First-principles data

HSE06 predicts that Lu₈Y₇GaO₁₆(O₂)₈ [#8] has a calculated band gap of 5.33 eV.
HSE06 predicts that CaCu2O4 [I41/a] has a volume of 10.9 Å³ per atom.
r²SCAN predicts that parkerite-type Rh₃Bi₂S₂ has a density of 9.34 g/cm³, an energy above competing phases of 11 meV/atom, a cohesive energy of 4.25 eV/atom and a states at Fermi level of 0.30 per eV per atom.
LDA predicts that the (101) L10 TiGa surface has a surface energy of 1.89 J/m².
r2SCAN+rVV10 gives La₃PtSn [#62] a volume of 30.8 Å³ per atom.
r²SCAN gives Sc₂PdAl [#123] an elongation of the equilibrium shape of 1, a flatness of the equilibrium shape of 1.056, a mean surface energy of the equilibrium shape of 1.40 J/m², a formation energy of a 5 nm particle of -0.490 eV per atom and a sphericity of the equilibrium shape of 0.95.
r2SCAN+U gives Ca₂Fe₇O₁₁ [#12] a volume of 10.7 Å³ per atom.
r2SCAN+rVV10 gives Zr₈N₅ [#115] a formation energy of -1.58 eV per atom.
HSE06 predicts that KTl₃Se₂ [#12] has a calculated least direct gap of 1.39 eV and a calculated band gap with spin-orbit coupling of 0.41 eV.
r²SCAN gives SmBi₃O₆ [#205] a density of 8.26 g/cm³ and an energy above competing phases of 59 meV/atom.
r²SCAN gives the (112̄0) Sc₅Au₄Tl surface [#166] (slab: large) an adsorption energy of H by r2SCAN of -0.764 eV, an adsorption energy of CO by r2SCAN of -1.63 eV and an adsorption energy of H less that of CO by r2SCAN of 0.87 eV.
HSE06 predicts that BaSrLaBiO₆ [#7] has a net magnetic moment of 0.00 μB per atom.